Computed values

La2AgAl7 (P4mm, No. 99), neutral silver vacancy defect (Vac_{Ag}), 40 atoms/cell by HSE => DOS within ~0.4 eV of EF 0.280 states/eV per atom
LaRuCoB2 (I-4m2, No. 119), neutral lanthanum vacancy defect (Vac_{La}), 25 atoms per supercell, pure elements as reference by rSCAN (remark: doubtful: it includes the strain energy of another functional's geometry) => energy of formation 4.00 eV
NbVW2O10 (C2, No. 5) by WC (remark: doubtful: it includes the strain energy of another functional's geometry) => ΔH_mix relative to NbWO5 (C2/c) and VWO5 (C2/c) 32.00 meV atom⁻¹
barium hexafluorosilicate (Fm-3m, No. 225), (110) face, d_slab = 12.1 Å by HSE => ionisation energy 9.07 eV
Ba2NiF6, (0001) thin film, film thickness ~9 Å, plane indexed on the ordered lattice, Ca replacing the outermost Ba atoms by GGA-PBEsol => ionisation energy 5.16 eV
TaMoSe4 (Cm, No. 8) by rev-vdW-DF2 => theoretical band gap Eg 0.00 eV
NaPdTl2F6 (I4/mmm, No. 139), (100) face, d_slab = 11.9 Å by r2SCAN+SOC (remark: doubtful: it includes the strain energy of another functional's geometry) => γ_surf 0.35 J m-2
K5F4Cl (R-3m, No. 166), neutral potassium vacancy defect (Vac_{K}) (site 2 of 3), 40 atoms/cell by GGA-PBEsol => total magnetic moment per cell 1 Bohr magnetons, largest local magnetic moment (spin contribution) 0.271 Bohr magnetons
YAgOSe (R-3m), (11-20) surface, 5.9 Å film by HISS (remark: doubtful: it includes the strain energy of another functional's geometry) => γ_surf 0.66 J m-2
Zr5Ti4Ir4 (I4/m, No. 87), (110) face, d_slab = 14.9 Å by r2SCAN+SOC => DOS within ~0.2 eV of EF 0.927 states/eV per atom
Ba3ScPb2O9 (P-3m1, No. 164), neutral lead vacancy defect (Vac_{Pb}), 30 atoms per supercell, pure elements as reference by AM05 (remark: doubtful: it includes the strain energy of another functional's geometry) => energy of formation 8.66 eV
Zn5S4Te (I-4), (100) surface, 13.0 Å film by HSE => theoretical band gap Eg 2.56 eV
1T'-tantalum ditelluride (C2/m, No. 12), lanthanum replacing tantalum (La_{Ta}) (site 1 of 2), substituted fraction x = 1/9 by r2SCAN+D3(BJ) => length of lattice vector a 15.02 Å, length of lattice vector b 3.807 Å, unit-cell edge length c 9.378 Å, ⟨d⟩ from the doped site to its 6 NNs 3.039 Å, atomic volume change ΔΩ/Ω0 5.951 %
Cd2SPo (I-42d, No. 122) by r²SCAN => hole conductivity effective mass (directional harmonic mean) 0.125 m_e
Co3Pd4Ni (P-6m2, No. 187) by r²SCAN => formation energy from the elements 0.05 eV atom⁻¹
TiVAl2 (I4/mmm, No. 139), neutral aluminum vacancy defect (Va_{Al}), 36 atoms per supercell, pure elements as reference by PET-OMat-S (machine-learned potential) => energy of formation 2.59 eV